Computed values

* Tb-Ir-Ga compound TbIrGa3 [#62]: DFT-r2SCAN shear modulus 47 GPa, Young's modulus 124 GPa
* HfTaAlC (hafnium tantalum aluminum carbide) [#187]: DFT (LDA) shear modulus 124 GPa, Young's modulus 304 GPa
* AgZnGaSe3 (silver zinc gallium selenide) [#8]: DFT-r2SCAN shear modulus 22 GPa, Young's modulus 58 GPa
* Au [Fm-3m]: DFT-PBEsol shear modulus 24 GPa, Young's modulus 68 GPa; vs experiment: shear modulus 28 GPa (fcc, polycrystal), Young's modulus 78 GPa (293 K)
* Sr-Cu-Ag compound Sr3CuAg2 [#63]: r²SCAN+rVV10 shear modulus 16 GPa, Young's modulus 41 GPa
* Na3Pd4H9 [R-3m]: DFT-r2SCAN shear modulus 27 GPa, Young's modulus 73 GPa
* Ti3GeN [#221]: DFT-r2SCAN shear modulus 58 GPa, Young's modulus 156 GPa
* SrCaMnO4 [I4mm]: DFT-r2SCAN shear modulus 89 GPa, Young's modulus 223 GPa
* Fe3GaSi2 [P6/mmm]: DFT-PBEsol shear modulus 103 GPa, Young's modulus 259 GPa
* Ti2TaC3 (titanium tantalum carbide) [#62]: DFT-PBEsol shear modulus 219 GPa, Young's modulus 526 GPa
* L12 ZrAl3: DFT-r2SCAN shear modulus 73 GPa, Young's modulus 180 GPa; vs experiment: ZrAl3 (phase not stated): Young's modulus 196 GPa (phase of the measured sample not explicitly stated)
* Al6Ge5 (aluminum germanide) [#167]: DFT-r2SCAN shear modulus 50 GPa, Young's modulus 123 GPa